Within r2SCAN, rhombohedral Sc4PdZn2Al in R-3m, #166 is found to have a R(450 nm) of 45 %, a R(550 nm) of 48 %, a R(633 nm) of 52 % and a R(650 nm) of 52 %. cubic ordered GaSb0.25As0.75 in P-43m, #215 was studied in r2SCAN+rVV10, where its electron occupation of the 4s subshell per gallium atom equals 1.1, its gallium 4s band centre (filled states only, valence band top at zero) equals -7.07 eV, its electron occupation of the 4p subshell per gallium atom equals 1.9, its electron occupation of the 5s subshell per antimony atom equals 1.4, its antimony 5s band centre (filled states only, valence band top at zero) equals -9.48 eV and its electron occupation of the 5p subshell per antimony atom equals 3.4.